Computed values

Task: estimate the MS1 result for monoclinic Ca3La6BC2Pb3 (C2/m).
Answer: calculated band gap 0.00 eV